DFT results

[PBEsol on r²SCAN+rVV10 geometries] free-standing Hf0.5Zr0.5O2 slab (parent phase: polar orthorhombic Pca21, orientation: (100), cation layers: 2), adsorbate-free, polar axis c, Hf and Zr ordered in alternate layers, +/− faces defined by the as-cleaved polarization (remark: not checked against measurements): energy of the crystal that it was cut from relative to the bulk monoclinic (P21/c) phase = 55.2 meV per cation